Calculated properties

When AuYSb in P6_3/mmc is calculated with r²SCAN, the ε2^inter(3 eV) is 15 and the ε2^inter(5 eV) is 8.2.

When ZrPaI4 in Cm is calculated with r2SCAN+rVV10, the net magnetic moment μ is 0.00 μ_B/atom.